At the revPBE level, AgCrS₂ (silver chromium disulfide) in R3m shows a net spin moment of 0.75 μ_B/atom.
At the GGA-PBE level, intermetallic ZrMn₆GaSn₅ in P6̄m2 shows a net spin moment of 0.99 μ_B/atom.
According to GGA-PBE, Co in Im-3m has a net spin moment of 1.76 μ_B/atom. As measured, it has a saturation moment per atom of 1.41 μB (bcc).
According to GGA-PBEsol, intermetallic EuPdCdIn in F4̄3m has a net spin moment of 1.72 μ_B/atom.
According to PBEsol+U, Bi₂MnAlO₆ (bismuth manganese aluminum oxide) in P4/mmm (at 8 GPa) (remark: doubtful) has a net spin moment of 0.39 μ_B/atom.
According to GGA-PBE, CrNiSe₂ (chromium nickel selenide) in P3̄m1 has a net spin moment of 0.56 μ_B/atom.
At the GGA-PBE level, intermetallic CoPdNi in P3m1 shows a net spin moment of 0.93 μ_B/atom.
At the vdW-DF-C09 level, intermetallic Fe₅Co₄Pd in P4/mmm (+2% biaxial strain in the (001) plane, other dimensions held) shows a net spin moment of 2.15 μ_B/atom.
According to r²SCAN, Cr₂MoO₉ (chromium molybdenum oxide) in Cmmm (on the lattice of W2MoO9) has a net spin moment of 0.00 μ_B/atom.
At the r²SCAN level, VNbO₄ (vanadium niobium oxide) in Cmmm (+3% biaxial strain in the (001) plane, other dimensions held) shows a net spin moment of 0.33 μ_B/atom.
According to GGA-PBEsol, CoFe₃B₄ (cobalt iron boride) in Pm (-1.2% biaxial strain in the (010) plane) has a net spin moment of 0.41 μ_B/atom.
At the LDA level, Co₃Cu₃Sb₂ (cobalt copper antimonide) in P4mm shows a net spin moment of 0.00 μ_B/atom.
At the r²SCAN level, MnTi₂SnO₆ (manganese titanium tin oxide) in R3 (+2% biaxial strain in the (0001) plane) shows a net spin moment of 0.50 μ_B/atom.
According to WC, intermetallic Co₂NiAl in Pmmm (on the lattice of Co2PtAl) has a net spin moment of 0.74 μ_B/atom.
According to r²SCAN, intermetallic CoAgAl₂ in P4/mmm has a net spin moment of 0.15 μ_B/atom.
At the GGA-PBEsol level, Li4NbCo3O8 in R-3m shows a net spin moment of 0.62 μ_B/atom.